Computed values

[DFT (PBE)] FeCuIr4Se8 (F-43m, No. 216) (remark: not the ground state): density of states within about 0.4 eV of the Fermi level = 0.487 states/eV per atom, spin polarisation near the Fermi level = -15.44 %, largest spin moment on one atom = 2.996 μB
[r2SCAN meta-GGA] K4CrPtF12 (R-3m, No. 166), +1.5% biaxial strain parallel to (0001), zero out-of-plane strain (remark: doubtful): density of states within about 0.4 eV of the Fermi level = 0.210 states/eV per atom, spin polarisation near the Fermi level = 89.02 %
[DFT (PBE)] Ag5SnPbO6 (P312, No. 149), uniaxial strain ε = -2.25% along [11-20]: density of states within about 0.4 eV of the Fermi level = 0.124 states/eV per atom, energy relative to the unstrained cell = 1.837 meV/atom, uniaxial stress, positive in tension = -1.758 GPa
[TPSS] Ti5NbN6 (P-3m1): density of states within about 0.4 eV of the Fermi level = 0.423 states/eV per atom
[r2SCAN meta-GGA] Pb3ZrNb2O9 (P4/mmm, No. 123), +1% equibiaxial strain in (001): density of states within about 0.4 eV of the Fermi level = 0.299 states/eV per atom, energy relative to the unstrained cell = 2.888 meV/atom, mean in-plane stress, positive in tension = 3.596 GPa
[r2SCAN meta-GGA] VW4Ge3Si7 (Cm), -3.6% biaxial strain in the (100) plane: density of states within about 0.4 eV of the Fermi level = 0.214 states/eV per atom
[LAK] MoVS4 (P-3m1, No. 164): density of states within about 0.4 eV of the Fermi level = 0.129 states/eV per atom, spin polarisation near the Fermi level = -35.59 %, largest spin moment on one atom = 0.979 μB
[rev-vdW-DF2] W2Mo2SeTe7 (Pm, No. 6), +1% equibiaxial strain in (001): density of states within about 0.4 eV of the Fermi level = 0.320 states/eV per atom
[revTPSS] sigma-phase Ta2Al, at 10 GPa: density of states within about 0.4 eV of the Fermi level = 0.600 states/eV per atom
[DFT-LDA] CoNi3Si8 (Cmmm, No. 65), +1% biaxial strain parallel to (001), zero out-of-plane strain: density of states within about 0.4 eV of the Fermi level = 0.210 states/eV per atom
[DFT (PBEsol)] Li3Ti8O16 (P-4m2, No. 115), uniaxial strain ε = +3% along [001]: density of states within about 0.4 eV of the Fermi level = 0.288 states/eV per atom, energy relative to the unstrained cell = 3.901 meV/atom, uniaxial stress, positive in tension = 4.022 GPa
[r2SCAN meta-GGA] Sc2Ta2Al3GaSi4 (C2): density of states within about 0.4 eV of the Fermi level = 0.590 states/eV per atom
[DFT (PBE)] Re4Se3Te5 (P3m1), on the lattice of W4Se3Te5 (remark: doubtful): density of states within about 0.4 eV of the Fermi level = 0.919 states/eV per atom
[DFT (PBEsol)] TiNbO4 (Pmma), -0.75% uniaxial strain along [010] (remark: doubtful: the average over energy may be far from the value at the Fermi level itself, and can even change the other way): density of states within about 0.4 eV of the Fermi level = 0.605 states/eV per atom
[DFT (PBE)] Ti3C2Si (P6_3/mmc, No. 194): density of states within about 0.4 eV of the Fermi level = 0.317 states/eV per atom
[MS2] Si3C2Ge (P3m1), at 6 GPa (remark: doubtful: the average over energy may be far from the value at the Fermi level itself, and can even change the other way): density of states within about 0.4 eV of the Fermi level = 0.195 states/eV per atom